{"formula": "an extra Al atom in amorphous As2Se3", "case": "charge +1, mean over cells' lowest sites", "xc": "r2SCAN", "remark": "this method missed its lab check; a learned potential made the glass; the guest binds to a flaw of the glass in some cells", "shortest Al–X distance (X = any atom) [Å]": 2.38}
{"formula": "SiC", "sg": "F-43m", "case": "aluminum on the silicon sublattice at the Si-core 90° Shockley partial dislocation, Burgers vector 1/6⟨112⟩, line along ⟨110⟩, glide plane (111), core structure: glide set, with the double-period reconstruction, one defect per 12.3 Å of line", "xc": "r2SCAN", "distance between aluminum and its closest atom in the bulk, charge -1 [Å]": 1.97, "Löwdin partial charge of Al in the bulk for the -1 charge state [e]": 0.82}